Computed values

According to r²SCAN+U, CrTiO3 [Pna21] has an average volume per atom of 10 Å^3/atom.